Computed values

1. MgF2(110), reaction Mg(CH3COO)2* → Mg vacancy + Mg(CH3COO)2(g) at a top Mg atom (originally bonded to 5 F), surface unit cell of 1.58 nm²: HSE06-D3(BJ)//r²SCAN+rVV10 (remark: not checked against measurements; a state may be metastable) desorption energy of the etch product 5.36 eV
2. amorphous-phase GaF3, reaction Ga(PMe3)* + 3 F* → Ga vacancy + GaF3(PMe3)(g) at a top Ga atom (originally bonded to 5 F), surface unit cell of 1.39 nm²: rev-vdW-DF2//r²SCAN+rVV10 (remark: not checked against measurements; a state may be metastable; one site of one small amorphous model) desorption energy of the etch product 2.58 eV